{"compound": "Zn2ZrTiSn2O10", "space_group": "Cm, No. 8", "method": "HSE06", "remark": "doubtful", "electron band mass [m_0]": 0.66}
{"compound": "Ni3AuInBi", "space_group": "P3m1", "system": "(11-20) surface, 4.4 Å film", "method": "PBEsol", "electron work function [eV]": 4.4}
{"compound": "NbCrN", "space_group": "P4/nmm, No. 129", "system": "(110) surface, thickness t = 10.6 Å", "method": "optB88-vdW", "electronic density of states near the Fermi level (within about 0.2 eV) [states/eV per atom]": 0.467}
{"compound": "Pb6STe5", "space_group": "P-3m1, No. 164", "method": "r2SCAN", "remark": "doubtful", "electron band mass [m_0]": 0.19}
{"compound": "ScPtIn2", "space_group": "Cmcm, No. 63", "system": "(001) surface, thickness t = 3.8 Å", "method": "HSE06", "remark": "doubtful: it includes the strain energy of another functional's geometry", "surface energy σ [J/m2]": 1.3}
{"compound": "Hf5Te4", "space_group": "I4/m, No. 87", "system": "(110) surface, thickness t = 22.5 Å", "method": "N12", "electron work function [eV]": 3.2}
{"compound": "Ba2CaMg3", "space_group": "P4/mmm, No. 123", "system": "Hf_Ca defect, 1 out of 4", "method": "r2SCAN", "electronic density of states near the Fermi level (within about 0.4 eV) [states/eV per atom]": 0.913}
{"compound": "ordered Cd0.875Hg0.125O", "space_group": "Cmmm, No. 65", "method": "r2SCAN+D3(BJ)", "ΔEf [eV per atom]": -1.2}
{"compound": "Y5ScSb6", "space_group": "C2/m", "system": "neutral Y vacancy (site 1 of 3), 36-atom cell, from the pure elements", "method": "r2SCAN", "E_f [eV]": 5.2}
{"compound": "Co8NiPt2", "space_group": "Cm", "method": "SOGGA", "remark": "doubtful: it includes the strain energy of another functional's geometry", "mixing energy relative to Co8Ni3 and Co8Pt3 in the C2/m structure [meV/atom]": 2.861}
{"compound": "In6PAs5", "space_group": "R3, No. 146", "system": "Ge_As defect (site 2 of 3), 1 out of 20", "method": "r2SCAN", "a-axis length [Å]": 7.420, "c-axis lattice parameter [Å]": 21.14, "avg. dopant–NN distance (4 neighbors) [Å]": 2.598, "ΔV/V (per-atom volumes) [%]": 0.051}
{"compound": "Ca2IrB", "space_group": "R3m", "method": "HSE06", "electronic density of states near the Fermi level (within about 0.4 eV) [states/eV per atom]": 0.490}
{"compound": "Zr6RhBi2", "space_group": "P-62m, No. 189", "system": "Pb_Bi defect, 1 out of 6", "method": "PBEsol", "ΔE_sub [eV]": 0.5}
{"compound": "stannite-type CuZn2InS4", "method": "r2SCAN", "arithmetic mean of the Voigt and Reuss shear moduli [GPa]": 31.52, "VRH Young's modulus [GPa]": 83.15, "C11 [GPa]": 101.0, "C12 [GPa]": 63.60, "C13 [GPa]": 64.40, "C33 [GPa]": 102.5}
{"compound": "UAs2", "space_group": "P4/nmm, No. 129", "system": "(100) surface, thickness t = 3.9 Å", "method": "LDA", "ionization potential (IP) [eV]": 5.5}
{"compound": "Pd6AlSn2", "space_group": "P-62m", "system": "Zn substituting for Sn, 8.33% Zn", "method": "r2SCAN", "a-axis length [Å]": 7.143, "c-axis lattice parameter [Å]": 3.267, "avg. dopant–NN distance (9 neighbors) [Å]": 2.688, "ΔV/V (per-atom volumes) [%]": -1.517}